1. monoclinic Mg1 O6 Zn5 [#8], carriers: electrons: PBEsol, with HSE06's band energies electron mobility along the highest-mobility axis (full matrix elements) 310 cm² V⁻¹ s⁻¹, μ(m*_DOS/m_0)^(3/2) for electrons 43 cm² V⁻¹ s⁻¹, electron momentum relaxation time 49 fs, n-type Seebeck coefficient magnitude predicted by that model for 10¹⁸ carriers/cm³ 280 uV/K, relative contribution of acoustic phonons to the resistivity for conduction electrons, to the nearest 5 per cent 20 %, n-type density-of-states effective mass from HSE06 bands 0.27 m0
2. rhombohedral Cu3 K3 P2 [#166], carriers: electrons: PBEsol, with HSE06's band energies electron mobility along the highest-mobility axis (full matrix elements) 97 cm² V⁻¹ s⁻¹, electron mobility perpendicular to the c axis in a tetragonal, trigonal or hexagonal crystal 97 cm² V⁻¹ s⁻¹, mobility of electrons along the unique axis c of a uniaxial crystal 54 cm² V⁻¹ s⁻¹, μ(m*_DOS/m_0)^(3/2) for electrons 90 cm² V⁻¹ s⁻¹, electron momentum relaxation time 21 fs, n-type Seebeck coefficient magnitude predicted by that model for 10¹⁸ carriers/cm³ 480 uV/K
3. 2H-PbI₂ [#164], carriers: electrons: PBEsol, with HSE06's band energies electron mobility along the highest-mobility axis (full matrix elements) 56 cm² V⁻¹ s⁻¹, basal-plane electron mobility 56 cm² V⁻¹ s⁻¹, mobility of electrons along the unique axis c of a uniaxial crystal 24 cm² V⁻¹ s⁻¹, μ(m*_DOS/m_0)^(3/2) for electrons 14 cm² V⁻¹ s⁻¹, electron momentum relaxation time 10 fs, n-type Seebeck coefficient magnitude predicted by that model for 10¹⁸ carriers/cm³ 390 uV/K
4. RbInO2 [R-3m], carriers: electrons: PBEsol, with HSE06's band energies electron mobility along the highest-mobility axis (full matrix elements) 180 cm² V⁻¹ s⁻¹, electron mobility perpendicular to the c axis in a tetragonal, trigonal or hexagonal crystal 180 cm² V⁻¹ s⁻¹, mobility of electrons along the unique axis c of a uniaxial crystal 120 cm² V⁻¹ s⁻¹, μ(m*_DOS/m_0)^(3/2) for electrons 27 cm² V⁻¹ s⁻¹, electron momentum relaxation time 29 fs, n-type density-of-states effective mass from HSE06 bands 0.30 m0
5. Na2O [Fm-3m], carriers: electrons: PBEsol, with HSE06's band energies electron mobility along the highest-mobility axis (full matrix elements) 100 cm² V⁻¹ s⁻¹, μ(m*_DOS/m_0)^(3/2) for electrons 23 cm² V⁻¹ s⁻¹, electron momentum relaxation time 22 fs, relative contribution of acoustic phonons to the resistivity for conduction electrons, to the nearest 5 per cent 0.0 %, n-type density-of-states effective mass from HSE06 bands 0.38 m0
6. trigonal Ag2 I2 Te1 Zn1 [#156], carriers: electrons: PBEsol, with HSE06's band energies electron mobility along the highest-mobility axis (full matrix elements) 540 cm² V⁻¹ s⁻¹, electron mobility perpendicular to the c axis in a tetragonal, trigonal or hexagonal crystal 540 cm² V⁻¹ s⁻¹, mobility of electrons along the unique axis c of a uniaxial crystal 430 cm² V⁻¹ s⁻¹, μ(m*_DOS/m_0)^(3/2) for electrons 31 cm² V⁻¹ s⁻¹, electron momentum relaxation time 47 fs, n-type Seebeck coefficient magnitude predicted by that model for 10¹⁸ carriers/cm³ 260 uV/K
7. 2H-LiNbS₂ [#194], carriers: electrons: PBEsol, with HSE06's band energies electron mobility along the highest-mobility axis (full matrix elements) 170 cm² V⁻¹ s⁻¹, electron mobility perpendicular to the c axis in a tetragonal, trigonal or hexagonal crystal 130 cm² V⁻¹ s⁻¹, mobility of electrons along the unique axis c of a uniaxial crystal 170 cm² V⁻¹ s⁻¹, weighted electron mobility 370 cm² V⁻¹ s⁻¹, electron momentum relaxation time 47 fs, n-type Seebeck coefficient magnitude predicted by that model for 10¹⁸ carriers/cm³ 510 uV/K